We ran r2SCAN+rVV10 with HSE06 band edges on BaCu$_{2}$Se$_{2}$(001) [Pnma] with a TbMg(110) [Pm$\bar{3}$m] overlayer (remark: this method failed a lab check: a barrier's change between two metals on one substrate; 4f levels left out) and found that its φ$_{Bn}$ is 0.54 eV and its φ$_{Bp}$ is 1.14 eV.
We ran r2SCAN+rVV10 on the Pt$_{3}$Ge$_{2}$(001) [Pnma]/FeP$_{2}$(010) [Pnnm] interface (remark: this method failed a lab check: work of separation) and found that its work of separation (WoS) is 1.83 J m-2.
When In0.75Al0.25Sb/InAs0.375Sb0.625 on In0.75Al0.25Sb(001) is calculated with HSE06 + SOC (remark: a layer has next to no gap), the barrier height for electrons going from In$_{0.75}$Al$_{0.25}$Sb to InAs$_{0.375}$Sb$_{0.625}$ is -0.643 eV, the barrier height for holes going from In$_{0.75}$Al$_{0.25}$Sb to InAs$_{0.375}$Sb$_{0.625}$ is -0.001 eV, the theoretical band gap of In$_{0.75}$Al$_{0.25}$Sb is 0.529 eV and the theoretical band gap of InAs$_{0.375}$Sb$_{0.625}$ is -0.116 eV.
When a Rh contact to c-BN(110) is calculated with r2SCAN with HSE06 band edges (remark: this method failed its lab check), the φ$_{Bn}$ is 3.24 eV and the φ$_{Bp}$ is 2.54 eV.
When crystalline Mo/amorphous HfSiO$_{4}$, with 4.5 interfacial O atoms per nm² is calculated with r²SCAN (remark: a learned potential made the glass; this method failed its lab check), the effective work function (EWF) is 4.405 eV.
When the PbZrO$_{3}$(001) [Pbam]/ZnSnAs$_{2}$(100) [I$\bar{4}$2d] interface is calculated with r2SCAN+rVV10, the work of separation (WoS) is 1.06 J m-2, the d$_{min}$ (film–substrate) is 1.99 angstrom and the interfacial dipole energy is -0.39 eV.
We ran r²SCAN on SiO$_{2}$(amorphous)/HfO$_{2}$(largely crystalline) with a layer of 50% Ti–50% U mixed oxide (remark: a learned potential made the glass) and found that its threshold voltage shift is -0.193 V, its change in thickness on adding the layer is 3.311 angstrom and its per-cation energy referenced to the corresponding crystalline oxide is 0.213 eV.
We ran r²SCAN on a HfC contact to SiGe(110) and found that its interfacial energy per unit area (γ$_{int}$) is 0.95 J m-2.
When Na on GaSb(110) is calculated with r²SCAN, the interfacial energy per unit area (γ$_{int}$) is -1.07 J m-2.
We ran r2SCAN+rVV10 with HSE06 band edges on a ZrO$_{2}$(100) [Pca2$_{1}$]/Bi$_{2}$Se$_{3}$(0001) [R$\bar{3}$m] heterostructure and found that its barrier height for holes going from ZrO$_{2}$ to Bi$_{2}$Se$_{3}$ is -1.99 eV.
We ran r2SCAN+rVV10 on the PtSe$_{2}$(0001) [P$\bar{3}$m1]/AlInAs$_{2}$(100) [P$\bar{4}$m2] [zincblende (110)] interface (remark: this method failed a lab check: work of separation) and found that its work of separation (WoS) is 0.31 J m-2.
We ran r2SCAN+rVV10 on the Cr(100) [Im$\bar{3}$m]/BaCl$_{2}$(100) [Pnma] interface and found that its d$_{min}$ (film–substrate) is 2.46 angstrom and its interfacial dipole energy is 0.38 eV.
We ran r2SCAN+rVV10 on the NdSe(100) [Fm$\bar{3}$m]/CaCd$_{2}$P$_{2}$(10$\bar{1}$1) [P$\bar{3}$m1] interface and found that its d$_{min}$ (film–substrate) is 2.81 angstrom and its interfacial dipole energy is -0.21 eV.
We ran r²SCAN on the amorphous Ta$_{0.6}$Al$_{0.4}$O$_{2.1}$–GaN interface (remark: a learned potential made the glass) and found that its gate dielectric density is 5.587 g/cm^3 and its insulator ε$_{∞}$ is 3.299.
We ran a dielectric-dependent hybrid + SOC on the PbHfO$_{3}$/Ba$_{0.5}$Ca$_{0.5}$HfO$_{3}$ heterojunction, strained to PrScO$_{3}$ (001) and found that its barrier height for holes going from PbHfO$_{3}$ to Ba$_{0.5}$Ca$_{0.5}$HfO$_{3}$ is 1.323 eV, its theoretical band gap of PbHfO$_{3}$ is 3.424 eV and its theoretical band gap of Ba$_{0.5}$Ca$_{0.5}$HfO$_{3}$ is 5.987 eV.
When a HfPd$_{3}$ contact to In$_{2}$AsP(001) is calculated with r²SCAN, the interfacial energy per unit area (γ$_{int}$) is 0.97 J m-2.
We ran r²SCAN on a Sc$_{3}$Si$_{5}$ contact to Si(001), with segregated Ba and found that its interfacial energy per unit area (γ$_{int}$) is 0.87 J m-2.
We ran r2SCAN with HSE06 band edges on a Pt contact to N-terminated diamond(110) (remark: this method failed its lab check) and found that its φ$_{Bn}$ is 2.02 eV and its φ$_{Bp}$ is 3.28 eV.
We ran r2SCAN+rVV10 on the Nb(100) [Im$\bar{3}$m]/ZnGeN$_{2}$(010) [Pna2$_{1}$] interface (remark: this method failed a lab check: work of separation) and found that its work of separation (WoS) is 3.28 J m-2.
When a MgCl$_{2}$(0001) [P$\bar{3}$m1]/PbO(100) [Pbcm] heterostructure is calculated with r2SCAN+rVV10 with HSE06 band edges, the barrier height for holes going from MgCl$_{2}$ to PbO is -3.61 eV and the barrier height for electrons going from PbO to MgCl$_{2}$ is 0.49 eV.
When the SiS$_{2}$(010) [Ibam]/InGaN$_{2}$(100) [Pmc2$_{1}$] [wurtzite (11-20)] interface is calculated with r2SCAN+rVV10, the work of separation (WoS) is 0.46 J m-2, the d$_{min}$ (film–substrate) is 2.75 angstrom and the interfacial dipole energy is -1.07 eV.
When an YSi contact to BeTe(110) is calculated with r²SCAN, the interfacial energy per unit area (γ$_{int}$) is -0.92 J m-2.
We ran r2SCAN+rVV10 with HSE06 band edges on a Bi$_{12}$GeO$_{20}$(100) [I23]/SiC(100) [F$\bar{4}$3m] heterostructure and found that its barrier height for holes going from Bi$_{12}$GeO$_{20}$ to SiC is -1.34 eV.
We ran r2SCAN+rVV10 with HSE06 band edges on P63mc CdS(10-10) on F-43m AlSb(110) and found that its barrier height for holes going from CdS to AlSb is -1.32 eV and its barrier height for electrons going from AlSb to CdS is -0.69 eV.